We ran PBEsol on Hf2AgCu in P4mm, No. 99 and found that its lowest optical phonon at the zone centre (negative if imaginary) is 116.2 cm⁻¹, its resistivity from phonons at 300 K (in the basal plane) is 14.32 μΩ cm, its resistivity from phonons at 300 K (along c) is 18.90 μΩ cm, its electron-phonon coupling constant λ is 0.290 and its electrons' mean free path at 300 K is 8.250 nm.